First-principles data

Task: estimate the DFT (r2SCAN) result for a (001) slab of Cu2PmBS4 (I-42m) (remark: 4f levels left out).
Answer: ionization energy 5.24 eV

Q: What does r2SCAN+rVV10 give for a (100) slab of CdHg2K2S4 (Pbcn)?
A: The ionization energy is 5.56 eV.

Q: What does r2SCAN+rVV10 give for the (001) surface of CuHg2GaTe4 (P-42m)?
A: The ionization energy is 4.91 eV.

Q: What does r2SCAN+rVV10 give for a (110) slab of TlCsGe2Te4 (P2_1/c)?
A: The ionization energy is 4.06 eV.

Task: estimate the DFT (r2SCAN) result for a (101) slab of Ga2La2PbSrO8 (P2_1).
Answer: ionization energy 5.23 eV

Task: estimate the DFT (r2SCAN) result for a (001) slab of Sr2BaGe3O9 (P-1).
Answer: ionization energy 6.01 eV

Task: estimate the DFT (r2SCAN) result for a (100) slab of CoFe2As2P4 (P2_1/c) (non-spin-polarized).
Answer: ionization energy 5.01 eV

Task: estimate the DFT (r2SCAN) result for a (120) slab of CoZn4S5 (I-4).
Answer: ionization energy 6.08 eV

Q: What does DFT (r2SCAN) give for a (110) slab of HfLiKO3 (Cmcm)?
A: The ionization energy is 5.12 eV.

Task: estimate the r2SCAN+U result for a (001) slab of beta-MnTe2O5.
Answer: ionization energy 4.44 eV

Q: What does DFT (r2SCAN) give for a (100) slab of ZrCs2Te3 (P2_1/c)?
A: The ionization energy is 1.92 eV.

Task: estimate the DFT (r2SCAN) result for a (201) slab of LaSeS (Pnma).
Answer: ionization energy 4.22 eV